Computed values

* crystalline BAs (F-43m) containing 6.25 Ge_B impurities per hundred B sites (2.3×10²¹ cm⁻³), periodic array of neutral dopants, at the undoped r2SCAN lattice, no spin-orbit coupling: TASK on r2SCAN geometries (remark: the same calculation in HSE06 missed its lab check; the Fermi level is uncertain) Fermi level position above the VBM 1.866 eV
* hexagonal boron nitride, magnesium–silicon defect pair (Mg_B–Si_B), at the measured lattice, charge +1, spin 1/2, about C1 symmetry, nucleus: N with 3 B at 1.43 to 1.45 Å, 2.39 Å from the atom with the most spin: DD-PBE0 on HSE06 geometries isotropic part of the nitrogen-14 hyperfine tensor 8.59 MHz, ¹⁴N dipolar HFCC A_dip (A∥ = A_iso + 2A_dip) 2.67 MHz, e²Qq/h (¹⁴N) 0.22 MHz, Voronoi spin population of the atom 0.043 electrons
* reaction (CH3)2NNH2* → N(CH3)2* + NH2* on Ir(111) precovered with 2.5 Me-amd per nm², 1.61 nm² cell, Me-amd: N,N'-dimethylacetamidinate: harmonic transition-state theory on rev-vdW-DF2 (remark: this method missed its lab check on clean surfaces' barriers; may be too fast, as any rise to the separated fragments isn't counted) base-10 logarithm of the forward reaction rate constant in s⁻¹ at 200 °C 11.0, base-10 logarithm of the forward reaction rate constant in s⁻¹ at 300 °C 11.3, base-10 logarithm of the forward reaction rate constant in s⁻¹ at 400 °C 11.5
* an extra Cl atom in amorphous W2C, in one cell, at the highest saddle of the easiest endless path, with nearby atoms W 2.26, W 2.32, W 2.36, W 2.43, C 2.58 Å away, without zero-point energy: r2SCAN (remark: not checked against measurements; the glass itself settled at a saddle, which makes this unsure; for H in metallic glasses such barriers are mostly above the measured ones; a learned potential made the glass) Ea for permeation from Cl2(g) per atom 6.21 eV
* aqueous cleavage of the Si-O bond of Si(CH3)2-O in the ring Si(CH3)2O(SiH2O)3 (a cluster model of a low-k organosilicate) by water (helped by H3PO4), 3 further explicit waters, etchant at 1 mol/L, direct path with no adduct: ωB97M-V/C-PCM//B3LYP-D4 (remark: this method missed its lab check; the change with temperature is unreliable) log10 of the Eyring rate constant per bond (s⁻¹) at 80 °C and 1 M etchant -5.4, log10 of the Eyring rate constant per bond (s⁻¹) at 160 °C and 1 M etchant -3.8
* Si–Si scission by aqueous NH4⁺/HF2⁻ in SiH2F-SiH3 (Si cluster model), 3 further explicit waters, etchant at 1 mol/L, its parts already together, associative path: ωB97M-V/C-PCM//B3LYP-D4 (remark: this method missed its lab check) ΔG‡ at 25 °C (maximum rise in G from the reactants or any prior minimum) 76.3 kJ/mol, log10 of the reaction rate per bond in 1/s from the Eyring equation at 25 °C with the preassociated etchant complex at 1 M -0.6
* Al2O3 on As-terminated In0.5Ga0.5As(001), Ga atom (bonded to 1 O at 1.82 Å and 3 As at 2.50 to 2.61 Å; bonded to the added O; 2.5 Å into the In0.5Ga0.5As from the interface) at an As dangling bond (backed by one As, one Ga and one In) with O in place of the As (charge -2; 1.6 Å into the In0.5Ga0.5As from the interface) in a stack: r2SCAN ΔSCF on HSE06 geometries (remark: atoms' shifts narrowly missed their lab check; one small model of the interface; the alloy is an ordered stand-in; includes a wider rearrangement of the stack) Ga 2p BE shift vs. the same atom without the defect -0.79 eV
* La,W co-doped antipolar orthorhombic Pbca Hf0.5Zr0.5O2 with 6.25% La and 3.12% W on the cation sites, stress-free, one quasi-random Zr15Hf14La2WO64 cell: r2SCAN+rVV10 effective CN of La 6.9, mean interatomic distance from La to its bonded neighbors 2.379 angstrom, effective CN of Hf 6.7, mean interatomic distance from Hf to its bonded neighbors 2.136 angstrom, effective CN of Zr 6.8, mean interatomic distance from Zr to its bonded neighbors 2.150 angstrom
* Ti(CH3)Cl3* + H* -> Ti(CH3)Cl2* + HCl* on Si/Ti-terminated C54 TiSi2 (131) (lattice parameters a < b < c): RPBE//rev-vdW-DF2 (remark: the path's real top is probably higher; probably too high; only an estimate, as no saddle converged; a reactant or product has no intact minimum) transition-state energy relative to the separately adsorbed reactants 2.14 eV
* the aqueous cleavage of the Si-N bond of Si(NHSiH3)(NH2)2-NH2 (a cluster model of silicon nitride) by HF2⁻ with NH4⁺, 3 further explicit waters, etchant at 1 mol/L, its parts already together, associative path: B3LYP-D4/C-PCM (remark: this method missed its lab check; ωB97M-V's Si-N barriers are far below those from measured etch rates) ΔG(lower → upper point) at T = 25 °C using the barrier-determining pair from ωB97M-V 22.2 kJ/mol
* bare RuAl(110), surface Al atom (bonded to 6 Ru and 3 Al, and to Ni of the adsorbate; 0.1 Å below the adsorbate-free surface's top heavy atom; one of 2 alike) beside intact adsorbed NiCp2, coverage 1.00 per nm²: RPBE ΔSCF on r2SCAN+rVV10 geometries (remark: its lab check passed, but had no case like this; partly dissociated, with a bond stretched by over 18%) aluminum 2p3/2 core-electron binding energy shift (ΔCEBE) from the same level in the substrate 0.02 eV
* uncovered (111) face of rhodium, Cl atom (bonded to 3 Rh of the surface) of the adsorbed product of the step SiCl4 → SiCl3* + Cl*, coverage 1.01 per nm²: r2SCAN+rVV10 (remark: the product may have lower forms) minimum adsorbate–substrate bond length d(Cl–Rh) 2.43 angstrom, length of the longest bond from chlorine to surface rhodium 2.44 angstrom, z coordinate relative to the highest non-hydrogen atom of the slab without adsorbate 1.9 angstrom
* wurtzite BeO [P63mc], Ce on Be's site: HSE06 (remark: not checked against measurements) zero-phonon line energy E_ZPL for capture of an electron by the defect with charge +2 6.75 eV, relaxation energy for electron capture in charge state +2 1.06 eV, ⟨ħω⟩ (e⁻ capture, initial q = +2) 106 meV, lower limit of the Huang-Rhys parameter for electron capture at q = +2 10.0, classical barrier for nonradiative electron capture in the +2 charge state 7.63 eV, luminescence band maximum for radiative capture of an electron by the defect with charge +2 5.69 eV
* one Br atom on free-standing graphene with a six-atom hole (one ring): r2SCAN+rVV10 (remark: not checked against measurements; roughly relaxed, and needn't be a minimum or a saddle) E_rel at the neck of the widest channel, free-atom reference -2.14 eV
* glassy In2O3, In atom (bonded to 6 O; 2.51 Å from the defect) at interstitial H (charge -1; as a hydroxyl; nearest metals In at 2.5 Å, In at 2.6 Å, In at 2.6 Å, In at 2.7 Å and In at 3.0 Å): r2SCAN (remark: not checked against measurements; a learned potential made the glass; it may ionize in a larger cell; metals trap two of the electrons, and in HSE06 such forms are almost never as stable as charge +1; includes a lasting rearrangement of the glass; without the cell's charged background, about 0.2 eV higher per unit of positive charge; with the core hole its sign may differ) initial-state chemical shift of the In 1s binding energy from its mean in the defect-free film 0.09 eV, initial-state ΔBE(In 1s) vs. the same atom without the defect 0.27 eV
* amorphous indium gallium zinc oxide with an atomic ratio of In:Ga:Zn = 2:1:3, O atom (bonded to 1 In and 3 Zn; 2.65 Å from the defect) at an O vacancy holding one H (charge -1; as H on metal; the missing O was bonded to 2 In and 2 Zn; nearest metals Zn at 1.7 Å, In at 1.8 Å, Zn at 2.0 Å, In at 2.4 Å and In at 3.5 Å): HSE06 on r2SCAN geometries (remark: such values missed their lab check; a learned potential made the glass; it may ionize in a larger cell; metals trap two of the electrons, and in HSE06 such forms are almost never as stable as charge +1) ¹⁷O quadrupole coupling C_Q (eQV_zz/h) -3.04 MHz
* pristine TiN(100), C atom (bonded to O and Ru, and to Ti of the surface; one of 2 alike) of intact adsorbed RuCpEt(CO)2, coverage 0.86 per nm²: r2SCAN ΔSCF on r2SCAN+rVV10 geometries (remark: its lab check passed, but had no case like this) C 1s core-level binding energy relative to EF (calibrated against one experimental peak) 285.41 eV
* alpha-Al2O3 [R-3c], Si on Al's site next to Zr on Al's site, in its lowest form at each charge: HSE06 (remark: not checked against measurements) relaxation volume of the defect with charge -2, electron chemical potential at the VBM 26.6 Å3, relaxation volume in charge state -2 with the Fermi level at the conduction band minimum 10.2 Å3, dE_f/dε_∥ ((001) biaxial strain, tension positive, charge state -2, EF = E_VBM) -1074 meV/%, formation energy change per unit tensile strain under [100] uniaxial stress, q = -2, EF at the valence band maximum -377 meV/%
* low-density a-SiO2, one NO molecule, at one cell's bottleneck, in a ring of 9 Si and 9 O atoms, centred 2.59 Å from the nearest atom of the undisturbed glass, closest contact O to O 2.72 Å: r2SCAN on r2SCAN+rVV10 geometries (remark: not checked against measurements; the glass is a bond-switching model; the search can miss sites where the gas takes an electron or reacts) Ea for permeation (highest transition state on the easiest route through the glass vs. the free gas) 0.06 eV, energy barrier for diffusion along the easiest path through the glass (highest point minus lowest-energy site) 0.17 eV
* a-InGaO (In:Ga = 1:5), Ga atom (bonded to 4 O; to 5 O without the defect; 3.46 Å from the defect) at an O vacancy with one H 3.0 Å away (charge -1; as H on metal; the missing O was bonded to 3 Ga; the metals nearest to the vacant site are Ga at 1.4 Å, Ga at 1.7 Å, Ga at 2.2 Å, Ga at 3.5 Å and Ga at 3.5 Å): LAK on r2SCAN geometries (remark: such values missed their lab check; a learned potential made the glass; metals trap two of the electrons, and in HSE06 such forms are almost never as stable as charge +1; includes a lasting rearrangement of the glass) ⁷¹Ga QCC (C_Q) -18.5 MHz
* a-GaZnO (Ga:Zn = 1:2), O atom (bonded to 1 Ga and 3 Zn; 3.06 Å from the defect) at an O vacancy (charge +2; the missing O was bonded to 1 Ga and 2 Zn; nearest metals Zn at 1.7 Å, Ga at 2.6 Å, Zn at 3.1 Å, Zn at 3.2 Å and Ga at 3.3 Å): r2SCAN (remark: such values missed their lab check; a learned potential made the glass; the sign means little, as η is near 1) ¹⁷O quadrupole coupling C_Q (eQV_zz/h) -2.33 MHz, ηQ 0.90
* wurtzite AlN [P63mc], Li on Al's site next to Ti on Al's site, charge +1, spin 1, about C1 symmetry, nucleus: Al with 4 N at 1.87 to 1.90 Å, 3.18 Å from the atom with the most spin: r2SCAN on HSE06 geometries (remark: the ground state is unsure; the isotropic part lacks core polarization) isotropic ²⁷Al HFCC -12.7 MHz, ²⁷Al anisotropic hyperfine constant b (A∥ = a + 2b) 0.41 MHz
* monoclinic ZrO2 [P21/c], Nb on Zr's site next to a vacancy of O, charge -2, spin 1/2, on the O site with 4 Zr at a mean 2.21 Å, about C1 symmetry, nucleus: Nb with 6 O at 2.07 to 2.36 Å, part of the defect and with the most spin: PBEsol on HSE06 geometries (remark: transition-metal guests' couplings missed their lab check; much of the isotropic part may be the PAW potential's error; the PAW potential put a test molecule's isotropic part far off; the orbital term is left out, and may be large) A_iso(⁹³Nb) -80.0 MHz
* amorphous indium gallium zinc oxide with an atomic ratio of In:Ga:Zn = 3:1:2, O atom (bonded to 1 In and 2 Ga; to 2 In and 2 Ga without the defect; 3.81 Å from the defect) at an O vacancy (charge 0; the missing O was bonded to 4 In; nearest metals In at 2.0 Å, In at 2.1 Å, In at 2.2 Å, In at 2.6 Å and Ga at 3.5 Å): r2SCAN (remark: not checked against measurements; a learned potential made the glass; includes a lasting rearrangement of the glass; with the core hole its sign may differ) initial-state chemical shift of the O 1s binding energy from its mean in the defect-free film 0.58 eV, initial-state ΔBE(O 1s) vs. the same atom without the defect 0.09 eV
* uncovered (111) face of copper, adsorbed product of the step Me* → CH2* + H* (earlier: Me is adsorbed alone), coverage 1.14 per nm²: r2SCAN on r2SCAN+rVV10 geometries (remark: the product may have lower forms) work function of the adsorbate-covered surface 4.67 eV
* Cl-doped amorphous Ga-Zn-O (one Cl_O, Ga:Zn = 1:1), at an O site originally bonded to Ga at 1.85 Å, Ga at 1.89 Å, Zn at 1.97 Å: HSE06 (remark: a learned potential made the glass; not checked against measurements; one site in one model) Fermi level, counted upwards from the conduction band minimum, at which the ion takes two electrons and parts into a neutral O vacancy and a distant ion (charge +1) -0.07 eV
* MgO [Fm-3m], Li on Mg's site next to Ti on Mg's site, charge 0, spin 1/2, about Cs symmetry, nucleus: O with 5 Mg at 2.11 to 2.13 Å and 1 Ti at 2.13 Å, 2.13 Å from the atom with the most spin: DD-PBE0 on HSE06 geometries isotropic part of the ¹⁷O hyperfine tensor 0.72 MHz, uniaxial hyperfine constant b of the oxygen-17 nucleus (A∥ = a + 2b) -3.36 MHz, eQV_zz/h at the ¹⁷O nucleus -0.72 MHz, Voronoi spin population of the atom 0.024 electrons
* (CH3)3CNH2* dissociating into (CH3)3CNH* and H* on Mo (110) precovered with 1.1 methylbenzene per square nanometre, 1.75 nm² cell: harmonic transition-state theory on r2SCAN+rVV10//rev-vdW-DF2 (remark: the same calculation in rev-vdW-DF2 missed its lab check on clean surfaces' barriers; may be too fast, as any rise to the separated fragments isn't counted) base-10 logarithm of the forward reaction rate constant in s⁻¹ at 200 °C 8.0, base-10 logarithm of the forward reaction rate constant in s⁻¹ at 300 °C 8.8, base-10 logarithm of the forward reaction rate constant in s⁻¹ at 400 °C 9.4
* monoclinic hafnium oxide, titanium–nitrogen defect pair (Ti_Hf–N_i), net spin 0 μB at charge +1 and 1 μB at charge 0, in a metastable form at charge 0: DD-r2SCAN (remark: one charge is never the lowest (negative U)) (+1/0) thermodynamic transition level above the valence band edge 3.88 eV, donor ionization energy (+1/0) 2.70 eV
* the gas-phase ligand exchange Ir(hfac)(CO)2 + BH3 → IrH(CO)2 + BH2OC(CF3)(CHC(CF3)(O)), hfac: hexafluoroacetylacetonate: transition-state theory with Eckart tunneling on r2SCAN-D4//ωB97X-D3(BJ) (remark: not checked against measurements; overstated, as the saddle lies below the reactants) log10 of the high-pressure-limit rate constant (cm³ molecule⁻¹ s⁻¹) at 100 °C -13.8, log10 of the high-pressure-limit rate constant (cm³ molecule⁻¹ s⁻¹) at 200 °C -13.7, log10 of the high-pressure-limit rate constant (cm³ molecule⁻¹ s⁻¹) at 300 °C -13.6, log10 of the high-pressure-limit rate constant (cm³ molecule⁻¹ s⁻¹) at 400 °C -13.5
* gas-phase ligand exchange (hfac)Ir(CO)2 + N2H4 → Ir(NH2NH)(CO)2 + hfacH, Hhfac: hexafluoroacetylacetone (enol), hfac: hexafluoroacetylacetonate: ωB97X-D3(BJ) reacting Ir-O bond length in reactant 1 2.05 angstrom, Mayer bond order of the first reactant's reacting iridium–oxygen bond 0.88, net charge on the Ir atom in reactant 1 by Hirshfeld partitioning 0.10 e, r(H-N) for the reacting bond of reactant 2 1.02 angstrom, H–N Mayer bond order in the second reactant (reacting bond) 0.99
* transition state for conversion of WO2Cl2 and CH3SH into WO2(CH3S)Cl and HCl by homogeneous vapor-phase protonolysis, singlet path: ωB97X-D3(BJ) bond-breaking W···Cl distance 2.74 angstrom, MBO(W–Cl) for the breaking bond 0.41, bond-breaking H···S distance 1.79 angstrom, MBO(H–S) for the breaking bond 0.31, incipient W–S bond distance 2.43 angstrom, BO_Mayer(W–S) of the forming bond 0.82